{"compound": "tetragonal calcium zinc gallium silicide (CaZn2GaSi)", "space_group": "I4mm", "system": "same cell size and shape as SrZn2GaSi", "method": "PBEsol+D3(BJ)+U", "D(E) averaged from about 0.2 eV below to about 0.2 eV above EF [states/eV per atom]": 0.220}
{"compound": "cubic Ba4Ag intermetallic", "space_group": "Pm-3m", "method": "DFT (LDA)", "D(E) averaged from about 0.2 eV below to about 0.2 eV above EF [states/eV per atom]": 1.068}
{"compound": "NiB", "space_group": "Cmcm", "method": "SCAN", "D(E) averaged from about 0.2 eV below to about 0.2 eV above EF [states/eV per atom]": 0.272, "⟨vF⟩ [10⁵ m/s]": 4.822}
{"compound": "orthorhombic WVSiN", "space_group": "Pmm2", "method": "DFT (LDA)", "D(E) averaged from about 0.2 eV below to about 0.2 eV above EF [states/eV per atom]": 0.565, "⟨vF⟩ [10⁵ m/s]": 2.699}
{"compound": "WMo5Al2", "space_group": "P-4m2", "method": "r2SCAN+D3(BJ)+SOC", "D(E) averaged from about 0.2 eV below to about 0.2 eV above EF [states/eV per atom]": 0.429}
{"compound": "tetragonal CdY2Ag intermetallic", "space_group": "P4/mmm", "system": "same cell size and shape as MgY2Ag", "method": "hybrid DFT (HSE06)", "D(E) averaged from about 0.2 eV below to about 0.2 eV above EF [states/eV per atom]": 0.635, "⟨vF⟩ [10⁵ m/s]": 4.902}
{"compound": "rhombohedral RbCd4P2Bi", "space_group": "R-3m", "method": "SOGGA", "D(E) averaged from about 0.2 eV below to about 0.2 eV above EF [states/eV per atom]": 0.142}
{"compound": "PtAg3", "space_group": "Pm-3m", "system": "at 8 GPa", "method": "DFT (r2SCAN)", "D(E) averaged from about 0.2 eV below to about 0.2 eV above EF [states/eV per atom]": 0.255, "⟨vF⟩ [10⁵ m/s]": 9.406}
{"compound": "orthorhombic TiNb2Mo3 intermetallic", "space_group": "Cmm2", "system": "+1.2% isotropic strain within the (100) plane", "method": "vdW-DF2", "D(E) averaged from about 0.2 eV below to about 0.2 eV above EF [states/eV per atom]": 1.152, "ΔE vs. the undeformed cell [meV/atom]": 4.175, "direction-averaged in-plane stress σip (positive for tension) [GPa]": 3.249}
{"compound": "In2NAs", "space_group": "P-4m2", "system": "-2.4% biaxial strain in the (001) plane", "method": "hybrid DFT (HSE06)", "D(E) averaged from about 0.2 eV below to about 0.2 eV above EF [states/eV per atom]": 0.161, "⟨vF⟩ [10⁵ m/s]": 3.093}
{"compound": "orthorhombic Ti2TaAl5 intermetallic", "space_group": "Pmmm", "method": "MS-PBEl", "D(E) averaged from about 0.2 eV below to about 0.2 eV above EF [states/eV per atom]": 0.388}
{"compound": "hexagonal ordered Hf0.5Ti0.5Zn2Al", "space_group": "P-6m2", "method": "hybrid DFT (HSE06)", "D(E) averaged from about 0.2 eV below to about 0.2 eV above EF [states/eV per atom]": 0.425}
{"compound": "orthorhombic vanadium molybdenum silicide (VMoSi2)", "space_group": "Pmm2", "system": "same cell size and shape as TiMoSi2", "method": "MS1", "D(E) averaged from about 0.2 eV below to about 0.2 eV above EF [states/eV per atom]": 0.719, "⟨vF⟩ [10⁵ m/s]": 4.226}
{"compound": "trigonal LiMn3S4F2", "space_group": "P-3m1", "system": "+1% [11-20] uniaxial strain", "method": "rVV10", "D(E) averaged from about 0.2 eV below to about 0.2 eV above EF [states/eV per atom]": 0.386, "spin polarization around the Fermi energy [%]": 64.74, "largest atomic spin magnetic moment [μ_B]": 3.994, "ΔE vs. the undeformed cell [meV/atom]": 0.343, "σ (uniaxial, tension positive) [GPa]": 0.721}
{"compound": "tetragonal TiTaRuAl5 intermetallic", "space_group": "P4/mmm", "method": "optB88-vdW", "D(E) averaged from about 0.2 eV below to about 0.2 eV above EF [states/eV per atom]": 0.666}
{"compound": "HfCu3S4", "space_group": "P-43m", "method": "optB88-vdW", "remark": "doubtful: the average over energy may be far from the value at the Fermi level itself, and can even change the other way", "D(E) averaged from about 0.2 eV below to about 0.2 eV above EF [states/eV per atom]": 1.014}